r²SCAN+rVV10 shifted to the HSE06 gap gives KCmSiSe₄ (P2₁, No. 4) a threshold energy for direct absorption of 1 per micrometer of 3.16 eV, a computed absorption onset energy minus bandgap of 0.09 eV, a threshold energy for direct absorption of 10 per micrometer of 3.50 eV, a direct optical absorption coefficient α at λ = 589 nm of 0.00 per μm and a maximum theoretical PV efficiency for a 0.5-micrometer-thick absorber (direct absorption only) of 3.0 %.